NaSrAlF₆ (F4̄3m) | DFT-PBE | calculated least direct gap 6.80 eV
Tl₂HfI₆ (P3̄) | hybrid DFT (HSE06) | calculated least direct gap 2.82 eV
Y3ScO6 (R-3) | r²SCANh | calculated least direct gap 6.04 eV | density 4.82 g/cm³
VO₂ (P2₁/c) | r²SCANh | calculated least direct gap 1.42 eV | density 4.20 g/cm³ [measured: density = 4.65 g/cm³ (monoclinic, X-ray density)]
NaCa₂YPb₂ (P4̄m2) | hybrid DFT (HSE06) | calculated least direct gap 0.85 eV
LiInMo₂O₈ (C2/c) | r²SCANh | calculated least direct gap 4.16 eV | density 5.40 g/cm³ [measured: LiInMo2O8 (phase not stated): density = 4.21 g/cm³ (single crystal)]
Cs₂Tl₄SbF₉ (P1) | hybrid DFT (HSE06) | calculated least direct gap 3.97 eV
HfF₄ (I4/mmm) | DFT (r2SCAN) | calculated least direct gap 5.96 eV